Calculations on CH2C(CH)N adsorbed on the (111) facet of CoSi2 with Si as the terminating layer with RPBE//rev-vdW-DF2 (remark: the same calculation in rev-vdW-DF2 missed its lab check) yield a formation energy relative to CH4(g), NH3(g) and H2(g) of 4.81 eV.
Calculations on cyclo[CCHCH2CHCHCHCHCH]/θ-CuAl2(001) (Al-terminated) with r2SCAN+rVV10//rev-vdW-DF2 (remark: the same calculation in rev-vdW-DF2 missed its lab check) yield a ΔEf [CH4(g)/H2(g) reference] of 9.86 eV.
Calculations on the Rh adatom on fcc Rh(311) (ideal cut) with RPBE (remark: not checked against measurements) yield a ΔEf (bulk reference) of 0.43 eV.
With RPBE//rev-vdW-DF2, we obtain for adsorbed Al(N(CH3)2)F on CoAl(110) with mixed Al/Co termination (remark: the same calculation in rev-vdW-DF2 missed its lab check) a formation energy relative to Al(s), CH4(g), NH3(g), HF(g) and H2(g) of -0.36 eV.
Calculations on Ti(HCl)Cp(NH)Cl adsorbed on N/Ti-terminated TiN(100) with RPBE//rev-vdW-DF2 (remark: the same calculation in rev-vdW-DF2 missed its lab check; some starts fell apart, so it may be short-lived) yield a formation energy relative to Ti(s), CH4(g), HCl(g), NH3(g) and H2(g) of 5.41 eV.
With optB88-vdW//rev-vdW-DF2, we obtain for Al(CH3)3Br adsorbed on the (110) facet of Al3Ti with Al as the terminating layer (remark: the same calculation in rev-vdW-DF2 missed its lab check) a formation energy referenced to solid Al and gas-phase HBr, CH4 and H2 of -0.51 eV.
Calculations on CN adsorbed on Sc/Si-terminated ScSi(010) (axes c < a < b) with optB88-vdW//rev-vdW-DF2 (remark: the same calculation in rev-vdW-DF2 missed its lab check; the program warned about an electronic state) yield a formation energy relative to CH4(g), NH3(g) and H2(g) of 1.00 eV.
Calculations on F at an interstitial site in amorphous In-Ga-Zn oxide (In:Ga:Zn = 1:1:2 at. ratio) (fluoride site in the -1 state, F bound to 2 In (2.14, 2.17 Å), EF at the CB edge, ref. ½F2) with DD-PBE0 (remark: a learned potential made the glass; not checked against measurements; one site in one model) yield an E_form, charge state -1 of -3.92 eV.
Calculations on AlClF adsorbed at the Al-terminated γ-TiAl(110) surface with RPBE//rev-vdW-DF2 (remark: the same calculation in rev-vdW-DF2 missed its lab check) yield a formation energy referenced to solid Al and gas-phase HCl, HF and H2 of -3.26 eV.
Calculations on chlorine incorporated in place of oxygen in an amorphous oxide of In, Ga and Zn in the atomic ratio 2:3:1 (O site coordinated by one Ga (1.86 Å), one Zn (2.05 Å) and two In (2.10, 2.30 Å) in the pristine host, Fermi level at CBM, relative to ½Cl2 and ½O2) with r²SCAN (remark: a learned potential made the glass; not checked against measurements; one site in one model; the ion has left its site, so it's more like an interstitial near a neutral vacancy) yield an E_form, charge state -1 of 3.21 eV.
With r²SCAN, we obtain for nitrogen incorporated in place of oxygen in an amorphous oxide of In, Ga and Zn in the atomic ratio 1:3:2 (O site, originally CN = 3 with r(O–Ga) = 1.82, 1.88 Å and r(O–Zn) = 1.94 Å, EC − EF = 0, w.r.t. ½N2 and ½O2) (remark: a learned potential made the glass; not checked against measurements, and a related check on crystals missed; one site in one model) an E_form, charge state +1 of 5.71 eV and an E_form, charge state -1 of 3.80 eV.
Calculations on Al(C2H5)Cp adsorbed on Al/Sc-terminated Al3Sc(111) with RPBE//rev-vdW-DF2 (remark: the same calculation in rev-vdW-DF2 missed its lab check; some starts fell apart, so it may be short-lived) yield an E_form (ref. Al(s), CH4(g), H2(g)) of 8.01 eV.
With optB88-vdW//rev-vdW-DF2, we obtain for SiHF adsorbed on the (110) facet of Mo3Si with Si as the terminating layer (remark: the same calculation in rev-vdW-DF2 missed its lab check; some starts fell apart, so it may be short-lived) a formation energy relative to HF(g), SiH4(g) and H2(g) of -1.96 eV.
With RPBE//rev-vdW-DF2, we obtain for SiHOCH(CH2N(CH3)2)(CH3) adsorbed on Ni/Si-terminated NiSi(111) (remark: the same calculation in rev-vdW-DF2 missed its lab check; the surface itself rearranges) a formation energy, gas references CH4, NH3, H2O, SiH4 and H2 of 5.37 eV.
With HSE06 (relaxed in HSE06), we obtain for F on O's site in amorphous InGaZnO4 of low density (5.24 g/cm³) (at an O site originally bonded to Ga at 1.86 Å, Ga at 1.90 Å, Zn at 2.03 Å, Zn at 2.27 Å, Fermi level at the conduction band minimum, against ½F2 and ½O2) (remark: a learned potential made the glass; not checked against measurements; one site in one model; the ion has left its site, so it's more like an interstitial near a neutral vacancy) an E_form, charge state -1 of 0.53 eV.
With HISS, we obtain for Cl on O's site in amorphous Ga-Zn oxide (Ga:Zn = 1:5) (mean over sites, Fermi level at the conduction band minimum, against ½Cl2 and ½O2) (remark: a learned potential made the glass; not checked against measurements; some of its traps are shallow in r2SCAN, and may ionise in a larger cell) an E_form, charge state -1 of 2.33 eV.
Calculations on interstitial O near the interface of SiO2 on Si3N4 (2.9 Å into the amorphous Si3N4 from interface 1, bonded to 2 Si at charge +1, bonded to 2 Si at charge -2, Fermi level at the VBM of amorphous Si3N4, against O2 molecules) with HSE (remark: one site in one model; includes a wider rearrangement of the stack; not checked against measurements) yield an E_form(q = +1) of -3.77 eV and an E_form(q = 0) of -3.29 eV.
Calculations on the CH3CH2CH adsorbate on a Si/Ti-terminated (131) slab of C54-type TiSi2 (bulk axes a < b < c) with r2SCAN+rVV10//rev-vdW-DF2 (remark: the same calculation in rev-vdW-DF2 missed its lab check) yield a ΔEf [CH4(g)/H2(g) reference] of 1.46 eV.
Calculations on CHCCHCCCHCO* on Ru(10-11) with r2SCAN+rVV10//rev-vdW-DF2 (remark: the same calculation in rev-vdW-DF2 missed its lab check) yield a formation energy relative to CH4(g), H2O(g) and H2(g) of 6.87 eV.
With DD-PBE0, we obtain for interstitial molecular O2 in amorphous In-Ga-Zn-O with In:Ga:Zn of 10:1:1 (void-edge site that at charge 0 holds triplet O2 bound end-on to In, O–In = 2.64 Å, distal O not bonded to a metal, Fermi energy at the conduction band bottom, O2 gas as reference) (remark: a learned potential made the glass; not checked against measurements, and a related check on crystals missed; without dispersion; one site in one model; includes a lasting rearrangement of the glass) an E_form, charge state -2 of -0.24 eV.
Calculations on the NCHCHN adsorbate on the Al/Ni-terminated NiAl(110) facet with rev-vdW-DF2 (remark: this method missed its lab check) yield a formation energy relative to NH3(g), CH4(g) and H2(g) of 2.73 eV.
With r²SCAN, we obtain for near-interface V_O, monoclinic HfO2(001) on amorphous SiO2 (0.5 Å into the monoclinic HfO2 from interface 2, at a site bonded to 2 Hf + 1 Si, Fermi level at the VBM of monoclinic HfO2, against O2 molecules) (remark: one site in one model; includes a wider rearrangement of the stack; not checked against measurements) an E_form(q = +2) of 1.15 eV and an E_form(q = +1) of 3.65 eV.
Calculations on a single silicon vacancy near the boundary between SiO2 and (001) Si0.75Ge0.25 epitaxially strained to Si (0.6 Å into the Si0.75Ge0.25 from interface 2, at a site bonded to 2 O + 2 Si, Fermi level at the VBM of Si0.75Ge0.25, against Si) with r²SCAN (remark: one site in one model; includes a wider rearrangement of the stack; not converged with the cell's size; not checked against measurements) yield an E_form(q = +1) of 2.48 eV, an E_form(q = 0) of 2.23 eV, an E_form(q = -1) of 3.51 eV and an E_form(q = -2) of 3.99 eV.
Calculations on O at an interstitial site in amorphous In-Ga-Zn oxide (In:Ga:Zn = 1:3:6 at. ratio) (site geometry at q = 0: peroxide, O(1)–Zn 1.96, 1.98 Å, O(2)–Zn 2.01, 2.07 Å, EF = EC, ½O2 reference) with HSE (remark: a learned potential made the glass; not checked against measurements, and a related check on crystals missed; one site in one model) yield an E_form, charge state -2 of -1.40 eV.